At the r2SCAN+rVV10 level, GaN:Ca (rock salt, 6.25 cation% Ca, 2.08% of N sites vacant for charge compensation) (fully relaxed Ga45Ca3N47 supercell, one special quasi-random structure) shows a mean Bader charge of Ga of 1.70 e, a mean Bader charge of Ca of 1.44 e and a mean Bader charge of N of -1.72 e.
At the r2SCAN+rVV10 level, SiMe2Cl2 adsorbed on bare anatase TiO2(101) (coverage 0.86 per nm², intact) (remark: not checked against measurements; at best metastable, as a reacted form is lower in r2SCAN+rVV10) shows an adsorption energy (negative if bound) of -0.85 eV.
At the PBEsol on HSE06 geometries level, interstitial N in monoclinic ZrO2 (space group P21/c) (charge -2, spin 1/2, about C1 symmetry, nucleus: Zr with 7 O at 2.08 to 2.40 Å and 1 N at 2.12 Å, 2.12 Å from the atom with the most spin) (remark: this charge is never the stable one; the isotropic part lacks core polarization) shows an axial ⁹¹Zr hyperfine coupling b (A∥ = a + 2b) of 0.15 MHz.
At the transition-state theory on HSE06-D3(BJ)//r2SCAN+rVV10 with a ωB97M-V cluster correction level, the etch step (*Si)2CCl2 + HCl(g) → (*Si)CHCl2 + *SiCl (HCl breaking the C-Si back bond; once the site has reacted with 1 Cl2; C in place of the reacting Si atom) on Si(100)-2×1 with the dangling bond of every dimer atom saturated by one Cl (supercell cross-section 1.18 nm²) (remark: r2SCAN+rVV10 missed its lab check on barriers; a lower path may exist; includes the strain of a crowded layer) shows a log10 of the rate of crossing the barrier in s⁻¹ (from the gas at 1 Torr, per free site, 25 °C) of -35.4, a log10 of the rate of crossing the barrier in s⁻¹ (from the gas at 1 Torr, per free site, 250 °C) of -18.9, a log10 of the rate of crossing the barrier in s⁻¹ (from the gas at 1 Torr, per free site, 600 °C) of -10.0, a log10 of the rate constant of crossing the barrier in s⁻¹ (from the adsorbed state, 25 °C) of -29.7 and a log10 of the rate constant of crossing the barrier in s⁻¹ (from the adsorbed state, 250 °C) of -12.5.
According to r2SCAN with a full core hole, an O atom (neighbours Ga at 1.81 Å (which has 4 O), In at 2.18 Å (6 O), In at 2.20 Å (5 O); 2.52 Å from the defect) at an O vacancy (charge +2; the missing O was bonded to 3 In and 1 Ga; nearest metals In at 2.2 Å, Ga at 2.2 Å, In at 2.4 Å, In at 2.7 Å and Zn at 3.0 Å) in amorphous oxide with a metal composition of In:Ga:Zn = 4:1:1 (1 eV broadening applied, energy calibrant: measured ZnO peak) (remark: not checked against measurements; a learned potential made the glass; includes a lasting rearrangement of the glass) has a peak cross-section of the O K-edge absorption (1st of 3 peaks) of 0.89 Mb, a peak cross-section of the O K-edge absorption (2nd of 3 peaks) of 0.92 Mb and a peak cross-section of the O K-edge absorption (3rd of 3 peaks) of 0.36 Mb.
According to ωB97X-D3(BJ), gaseous BMe2(O2CH)⁺ (doublet, cation of: (formato)dimethylborane) has a Hirshfeld charge on the B atom of 0.27 e, a Hirshfeld charge on each methyl ligand of 0.25 e, a Hirshfeld charge on the formato ligand of 0.24 e, a Hirshfeld spin population on the B atom of 0.20, a Hirshfeld spin population on each methyl ligand of 0.38 and a Hirshfeld spin population on the formato ligand of 0.04.
At the r2SCAN+rVV10 level, ferroelectric orthorhombic (Pca2_1) HfO2 with 1.56% uncompensated oxygen vacancies (per O site) ((001)-oriented film, +2% biaxial strain, Hf32O63 supercell) shows a mean Born effective charge of Hf of 5.16 e and a mean Born effective charge of O of -2.62 e.
According to PBEsol + Kubo-Greenwood, randomly placed Al vacancies in orthorhombic Al2 Ti1 (space group Cmmm) (mean over directions with stationary atoms, defect-to-lattice-site ratio 6.2:100, or 9% of the aluminum positions) (remark: not checked against measurements) has a residual resistivity of 96.6 μΩ cm and a residual resistivity per defect concentration of 15 μΩ cm per % of sites.
At the PBEsol ΔSCF on r2SCAN+rVV10 geometries level, a C atom (in CH3; bonded to 3 H, and to 2 Rh of the surface; one of 2 alike) of reacted SiMe3(NHSiMe3) (split into C4H13NSi2 (on Rh) and 2 × CH3 (on Rh)) on bare Rh(111) (coverage 1.01 per nm²) (remark: its lab check passed, but had no case like this; other products may be lower) shows a core-level C 1s binding energy (from the Fermi level, calibrated to one measured line) of 284.07 eV.
At the ωB97M-V without VV10//ωB97X-D3(BJ) level, gaseous CuO (name: copper monoxide) (remark: not checked against measurements) shows a mean static electronic polarizability of 4.35 Å³.
According to scalar-relativistic r2SCAN, a neutral P atom interacting with a neutral Se atom in vacuum (lowest of the calculated electronic states) has a highest occupied orbital energy (0.2 Å apart) of -4.31 eV, a highest occupied orbital energy (0.25 Å apart) of -3.59 eV, a highest occupied orbital energy (0.3 Å apart) of -4.15 eV, a highest occupied orbital energy (0.35 Å apart) of -3.93 eV, a highest occupied orbital energy (0.4 Å apart) of -3.55 eV and a highest occupied orbital energy (0.45 Å apart) of -3.34 eV.
At the r2SCAN+rVV10 level, a single Cu adatom on two layers of pseudomorphic Pt on Ru(0001) (remark: the added element's arrangement is assumed) shows a distance to the nearest Pt atom (at its lowest site) of 2.48 Å, a height above the clean surface's outermost atom (at its lowest site) of 1.91 Å, a Bader charge (at its lowest site) of 0.41 e, a magnitude of its Hirshfeld spin moment (at its lowest site) of 0.00 μB and an energy in the hcp hollow less that in the fcc hollow of 0.048 eV.
According to HSE06 on r2SCAN geometries, an In atom (bonded to 4 O and 1 H; to 5 O without the defect; 2.21 Å from the defect) at an O vacancy holding one H (charge +1; as H on metal; the missing O was bonded to 1 In, 1 Ga and 1 Zn; nearest metals Ga at 1.8 Å, In at 2.3 Å, Zn at 2.6 Å, Ga at 3.3 Å and Zn at 3.5 Å) in amorphous oxide with a metal composition of In:Ga:Zn = 2:1:1 (remark: such values missed their lab check, which had only other elements; a learned potential made the glass) has a quadrupole coupling C_Q of ¹¹⁵In of 341 MHz.
According to r2SCAN ΔSCF on r2SCAN+rVV10 geometries, a Cl atom (in Cl3Si; bonded to Si; one of 3 alike) of reacted SiCl4 (split into Cl3Si (on O) and Cl (on Zn)) on hydroxylated wurtzite ZnO(0001) surface with 5.6 OH per nm² in bridge sites (coverage 0.92 × 10¹⁴ cm⁻²) (remark: not checked against measurements; the slab has an unscreened polarization field; other products may be lower) has a core-level Cl 2p3/2 binding-energy shift (relative to Cl bonded to Si in gaseous SiCl4) of -3.13 eV, an initial-state part of the Cl 2p3/2 shift (relative to Cl bonded to Si in gaseous SiCl4) of -1.98 eV and a final-state (screening) part of the Cl 2p3/2 shift (relative to Cl bonded to Si in gaseous SiCl4) of -1.15 eV.
At the r2SCAN ΔSCF on r2SCAN+rVV10 geometries level, a surface Ni atom (bonded to 4 Si, and to Cl of the adsorbate; 0.2 Å above the adsorbate-free surface's top heavy atom; one of 2 alike) beside intact adsorbed SiMeCl3 on clean NiSi(010) surface (indexed in Pnma with b as the shortest axis) (coverage 0.89 × 10¹⁴ cm⁻²) (remark: its lab check passed, but had no case like this; the thin slab distorts; the surface is metastable, as it has a lower form; at best metastable, as a reacted form is lower) shows a core-level Ni 2p3/2 binding-energy shift (relative to the substrate's own line) of -0.89 eV, an initial-state part of the Ni 2p3/2 shift (relative to the substrate's own line) of -0.84 eV and a final-state (screening) part of the Ni 2p3/2 shift (relative to the substrate's own line) of -0.05 eV.
According to PBE0-D3(BJ) on r2SCAN+rVV10 geometries, the reaction Si-N + H2 → Si-H + H-N of one molecule with one Si-N bond in hydrogenated silicon-rich silicon nitride (SRN, a-SiN:H, H atomic fraction 13%) represented by Si52N56H16 (at one reaction site screened for a low transition-state energy, with a 1.79 Å bond, first shell of attacked Si: 2 N and 2 Si, of leaving N: 3 Si at 112° and 115° from that bond) (remark: the glass is a bond-switching model) has a calculated gap of the cell at Γ (before the molecule comes) of 3.99 eV and a calculated gap of the cell at Γ (with the molecule beside it, before it reacts) of 4.05 eV.
According to PBEsol, Pd at the coincidence interface of Cu(111) with β-Si3N4(0001) (one solute atom per 0.50 nm², matched at 9:1 surface cells, rotated by 0°, Si3N4 strained by -0.3% and -0.3%) (remark: the same calculation in r2SCAN missed its lab check; an idealized interface, with no sites tried inside the Si3N4; the conductor would break within itself first; the fracture surfaces are metastable) has a Rice-Wang change in the work of separation per solute atom (negative if embrittling) (solute on the Cu fracture surface) of 0.04 eV.
According to ωB97M-V//ωB97X-D3(BJ), the gas-phase dissociation SiMe(NCO)⁻ → Si(NCO) + CH3⁻ (remark: not checked against measurements) has a dissociation energy at 0 K of 3.88 eV.
At the r²SCAN level, an In atom (bonded to 4 O; to 5 O without the defect; 1.87 Å from the defect) at an O vacancy (charge 0; the missing O was bonded to 4 In; nearest metals In at 1.7 Å, In at 1.9 Å, In at 2.1 Å, In at 2.6 Å and Zn at 3.2 Å) in amorphous In-Ga-Zn oxide (In:Ga:Zn = 5:1:3) (remark: such values missed their lab check, which had only other elements; a learned potential made the glass; it may ionize in a larger cell) shows a quadrupole coupling C_Q of ¹¹⁵In of 330 MHz and a field-gradient asymmetry η of 0.12.
According to PBEsol ΔSCF on r2SCAN+rVV10 geometries, a Cl atom (bonded to Si; Cl-Si 2.03 Å; one of 4 alike) of intact adsorbed Si2Cl6 on Al2O3 (amorphous, 7.2 surface OH per nm²) (coverage 0.90 × 10¹⁴ cm⁻²) (remark: not checked against measurements; one small patch, and a learned potential made the glass; the surface is metastable, as it has a lower form; a bond of the surface opens) has a core-level Cl 2p3/2 binding-energy shift (relative to Cl bonded to Si in gaseous Si2Cl6) of -1.69 eV.
According to B2GP-PLYP-D3(BJ)//ωB97X-D3(BJ), gaseous Mg(NMe2)⁺ (triplet, cation of: (dimethylamido)magnesium) (remark: a ground state's spin is unsure) has an electronic energy of the singlet relative to the triplet of 0.05 eV.
At the r2SCAN+rVV10 level, SiH2Cl2 adsorbed on Ir(111), with a quarter layer of O in fcc hollows (2×2) (coverage 0.98 per nm², intact) (remark: not checked against measurements; at best metastable, as a reacted form is lower in r2SCAN+rVV10) shows an adsorption energy (negative if bound) of -0.87 eV.
At the r²SCAN level, polar o-Hf0.5Zr0.5O2 with 6.25% of the cations replaced by Ge (lattice-matched to the polar phase's (111) plane under -2% biaxial strain, own minimum-energy orientation, cation disorder from a single Hf15Zr15Ge2O64 SQS) (remark: not checked against measurements) shows a calculated band gap (counting any defect levels) of 4.5 eV.
According to r2SCAN with HSE06 band edges, hafnium on the silicon site in α-quartz SiO2 (space group P3221) has a highest stable charge of 1 e.
According to HSE06, interstitial Ta in GaAl7N8 (space group Cm) (an ordered alloy) (remark: a lower state may be missing; spin-orbit coupling matters here, and is left out; less sure for a partly filled d or f shell; an unsure finite-size correction; a charge may not be stable; the host's gap may be too narrow; the guest may have taken a host atom's site; this method missed its lab check) has a transition level above valence band (+5/+4) of 1.38 eV and a transition level below conduction band (+5/+4) of 3.85 eV.
At the r2SCAN+rVV10 level, the band of the rock of CH3 bonded to N (the highest in wavenumber of 4 such; 2 modes per cell) at the reacting site after the step N-H* + HfCp(NMe2)3 → N-Hf(C5H5)(NMe2)2* + HNMe2 on β-Si3N4(0001) with NH2 and NH coverages of 6.0 and 6.0 nm⁻² (supercell cross-section 1.5 nm²) (remark: not checked against measurements; the product may have lower forms) shows an infrared intensity (per cell, field normal to the surface) of 3.2 km/mol.
At the r²SCAN level, ZrO2, tetragonal, S.G. P42/nmc, 6.25% of cation sites occupied by Ti (lattice-matched to the polar phase's (111) plane under +1% biaxial strain, own minimum-energy orientation, cation disorder from a single Zr30Ti2O64 SQS) (remark: not checked against measurements) shows a calculated band gap (counting any defect levels) of 3.8 eV.
At the HISS level, Si dangling bond with two Si and one O back bonds near the interface of Si(001) with a HfO2/SiO2 stack (0.5 Å into the Si from interface 4, the lower (001) face of Si against SiO2, total charge 0, reaction: among the atoms of Si-H + HF, a step that breaks Si-H, O-H and Hf-F and forms Si-F, Hf-H and H-H) (remark: one path at one site in one model; a more direct path may be much lower; the start differs between HSE06 and r2SCAN; not checked against measurements) shows a forward barrier of 3.32 eV.
At the r2SCAN+rVV10 level, an m-HfO2 (100) slab in vacuum (P21/c, 7 cation layers) (clean slab) (remark: not checked against measurements) shows a mean cation Bader charge in cation layer 7 (counted from the face with the higher vacuum level) of 2.58 e.
According to HSE06, Y on Al's site in a stack of amorphous Al2O3 between Mo(110) electrodes with 6.2 more O per nm² (2.4 Å from the electrode's outer plane at interface 1, at a site bonded to 5 O, 8.9×10¹³ per cm²) (remark: one site in one model; a hybrid's energy for a metal is a doubtful reference; not checked against measurements) has a formation energy at the electrode's Fermi level (against hcp Y and fcc Al) of -0.90 eV.
According to r2SCAN on r2SCAN+rVV10 geometries, a Cl atom (bonded to 3 W of the surface; one of 2 alike) of the adsorbed product of the step MoCl4* → MoCl3* + Cl* (earlier: MoCl5 dissociates at its bond to Cl) on clean W(110) (coverage 0.88 × 10¹⁴ cm⁻²) (remark: the product may have lower forms) has a Bader charge of Cl (ground state) of -0.64 e, a Bader charge of Cl (with the core hole, counting its charge) of -0.12 e, an adsorbate's gain of Bader electrons with the core hole (which overstates the charge transfer) of 0.55 and a range of the initial-state Cl 2p3/2 shifts over the like atoms (highest less lowest) of 0.23 eV.
At the r²SCAN level, V_O near the interface of SiO2 and Si3N4, with SiO2 on top (interface 2, depth 0.2 Å into a-SiO2, first shell of 2 Si, Fermi energy at the a-Si3N4 VBM, molecular O2 as reference) (remark: one site in one model; the defect moves or rebonds away from this site; not checked against measurements) shows a formation energy (charge +2) of 5.46 eV and a formation energy (charge +1) of 5.25 eV.